Calculated properties

[r2SCAN meta-GGA] KY(TeO3)2 [Pnma, No. 62]: enthalpy of formation = -2.04 eV atom⁻¹
[r2SCAN meta-GGA] Ti2Nb2C3 [C2/m, No. 12], (0 0 1) surface plane: electron work function = 3.39 eV
[r2SCAN+rVV10] Sc2Se3 [Pnma]: bulk elastic modulus = 70 GPa
[r2SCAN meta-GGA] MnIrO4 [I41md, No. 109]: bulk elastic modulus = 270 GPa
[r2SCAN+rVV10] Ca4Cu3Ga [Pmm2, No. 25]: calculated energy gap = 0.00 eV
[phonons at Γ and the response to a field (r2SCAN)] Bi3W2AsO12 [P1, No. 1]: ε_s (AMSET input) = 26.8, effective polar-optical-phonon (POP) energy = 46 meV
[r2SCAN, with independent particles] Hf4CN [I41md, No. 109]: extinction coefficient κ of the film at a wavelength of 365 nm = 1.73, 365 nm refractive index (RI) of the film = 2.57
[r2SCAN meta-GGA] Rb3Tl3Bi2 [Cmcm, No. 63], (0 4 1) surface plane: electron work function = 2.47 eV
[Boltzmann equation in r2SCAN] Al2SiS [I-42d, No. 122]: max-to-min anisotropy ratio of the phonon thermal conductivity at 300 K from r²SCAN BTE calculations = 1.02, lowest principal lattice thermal conductivity at 300 K from the phonon Boltzmann equation with r2SCAN force constants = 23.68 W m-1 K-1, mean phonon Γ/ω (r2SCAN, 300 K) = 0.9 %, isotropic average of the lattice thermal conductivity tensor at 300 K (Boltzmann transport, r2SCAN meta-GGA) = 23.98 W m-1 K-1
[DD-RSH-CAM with spin-orbit coupling] In3GaP4 [P-43m]: calculated excess of the smallest direct bandgap over the fundamental bandgap at the DD-RSH-CAM level = 0.00 eV
[r2SCAN+rVV10] orthorhombic Bi2SiO5 [Cmc21, No. 36]: total magnetic moment per atom = 0.00 μB per atom
[Boltzmann equation in PET-MAD, on a structure that the potential relaxed and DFT didn't] SrZn2P2 [P-3m1, No. 164], temperature: 300, grain: 20: mean phonon thermal conductivity κ_ph at 300 K and 20 nm grain size from the Boltzmann transport equation with a machine-learned interatomic potential = 3.02 W m-1 K-1
[HSE06 hybrid DFT] CrTiVTe4 [Cm]: calculated energy gap = 0.13 eV
[r2SCAN meta-GGA] Sc2TiIr5B2 [P4/mbm, No. 127]: total magnetic moment per atom = 0.00 μB per atom
[r2SCAN meta-GGA] Li3Ta12O31 [Pm, No. 6]: G-modulus = 81 GPa, elastic modulus = 207 GPa
[r2SCAN meta-GGA] Ca5Mo2N7 [P-1]: mean atomic volume = 15.7 Å³ per atom